Computed values

Q: What does DFT-PBEsol give for wurtzite GaN with 33.3% In on the cation sublattice (single-domain (0001) epitaxial film, 0% biaxial strain, alloy modeled by one Ga32In16N48 SQS) (remark: not checked against measurements)?
A: The elastic constant C11 is 288 GPa, the elastic constant C12 is 119 GPa, the elastic constant C13 is 94 GPa, the elastic constant C33 is 313 GPa and the elastic constant C44 is 73 GPa.

Q: What does DFT-HSE06 give for wurtzite AlN with 41.7% Y on the cation sublattice (zero pressure, one Al28Y20N48 SQS, single-domain state) (remark: not checked against measurements)?
A: The elastic constant C11 is 228 GPa, the elastic constant C12 is 120 GPa, the elastic constant C13 is 121 GPa, the elastic constant C33 is 192 GPa and the elastic constant C44 is 74 GPa.

Q: What does DFT-PBEsol give for wurtzite AlN with 16.7% Lu on the cation sublattice (single-domain (0001) epitaxial film, -3% biaxial strain, alloy modeled by one Al40Lu8N48 SQS) (remark: not checked against measurements)?
A: The elastic constant C11 is 347 GPa, the elastic constant C12 is 166 GPa, the elastic constant C13 is 127 GPa, the elastic constant C33 is 340 GPa and the elastic constant C44 is 77 GPa.

Q: What does DFT-r2SCAN give for wurtzite AlN with 33.3% Ga on the cation sublattice (zero pressure, one Al32Ga16N48 SQS, single-domain state) (remark: not checked against measurements)?
A: The elastic constant C11 is 391 GPa, the elastic constant C12 is 136 GPa, the elastic constant C13 is 100 GPa, the elastic constant C33 is 398 GPa and the elastic constant C44 is 112 GPa.